DFT results

Formula	Symmetry	System	Theory	Result	experimental value
orthorhombic intermetallic HfTa$_5$Mo$_6$	Immm	-	rMS-RPBEl	density of states within about 0.4 eV of the Fermi energy 0.912 states/eV per atom	-
tetragonal intermetallic Ca$_4$MgAg$_3$	P4/mmm	neutral interstitial oxygen atom, 32-atom cell	r2SCAN	density of states within about 0.4 eV of the Fermi energy 0.660 states/eV per atom	-
tetragonal intermetallic FeNi$_5$	P4/mmm	-	LDA	density of states within about 0.2 eV of the Fermi energy 1.273 states/eV per atom; spin polarization near E$_F$ -74.11 %; largest local spin magnetic moment μ$_{spin}$ 2.696 μB	-
Mg3Zn4S7	Cm	neutral Mg vacancy (site 1 of 3), 42-atom cell	r2SCAN	net magnetic moment of the simulation cell (spin only) 2 μB; largest local spin magnetic moment μ$_{spin}$ 0.341 μB	-
Li4IrO5	I4/m	(110) surface, 9.4 Å film	r2SCAN	E$_{surf}$ 0.59 J/m^2	-
trigonal In$_3$As$_2$Sb	P$\bar{3}$m1	neutral antimony antisite on the arsenic site, 24-atom cell	PBEsol	mean radial displacement of the defect's first coordination shell (positive outward) 0.112 Å; maximum host-atom displacement 0.135 Å	-
orthorhombic intermetallic BaSrCa$_2$Sn$_2$	Pmn2$_1$	-	PBEsol	mixing energy relative to BaCaSn and SrCaSn in the Pnma structure 2.542 meV/atom	-
cubic intermetallic ZrFeCo$_4$	F$\bar{4}$3m	-	PBEsol	density of states within about 0.4 eV of the Fermi energy 1.229 states/eV per atom; spin polarization near E$_F$ -61.88 %; largest local spin magnetic moment μ$_{spin}$ 2.751 μB	-
α-silver gallium oxide	R$\bar{3}$m	palladium replacing gallium, 1 in 7	MS1	net magnetic moment of the simulation cell (spin only) 0.926 μB; largest local spin magnetic moment μ$_{spin}$ 0.532 μB	-
ScPt	-	(110) film, about 14 Å thick, with Ni for the outermost Pt	PBEsol	nearest-neighbor distance averaged over all atoms 2.677 Å; distance between the outermost atomic planes 11.42 Å; nearest-neighbour distance from a substitution site to the rest of the slab 2.533 Å	-
orthorhombic silicon diselenide	Ibam	vanadium replacing silicon, 1 in 12	HSE06+D3	computed widest band gap in the vicinity of the Fermi level 1.958 eV; computed electronic gap between occupied and empty levels 1.958 eV; net magnetic moment of the simulation cell (spin only) 1 μB; largest local spin magnetic moment μ$_{spin}$ 1.200 μB	undoped SiSe2 (phase not stated): band gap 2.4 eV
SrCuO2	Cmcm	Rb substituting for Sr, 12.5% Rb	HSE06	density of states within about 0.4 eV of the Fermi energy 0.115 states/eV per atom	-
trigonal InGaSb$_2$ (indium gallium antimonide)	P3m1	zinc replacing indium, 1 in 9	r2SCAN	a 4.445 Å; c-axis length 7.359 Å; ⟨d⟩ from the doped site to its 4 NNs 2.624 Å; ΔV/V (per-atom volumes) -1.874 %	-
Au12CuIn3	Amm2	neutral In vacancy (site 2 of 2), 32-atom cell	PBEsol	density of states within about 0.4 eV of the Fermi energy 0.318 states/eV per atom	-
Pd4BiAs3	Imm2	-	rev-vdW-DF2	density of states within about 0.2 eV of the Fermi energy 0.431 states/eV per atom	-
IrRh3	I4/mmm	(100) surface, 7.6 Å film	rev-vdW-DF2	work function φ 5.55 eV	-